{"compound": "clinopyroxene FeLiSi2O6", "space_group": "C2/c", "method": "GGA-PBEsol", "remark": "not the ground state", "maximum local spin moment [μ_B]": 3.885}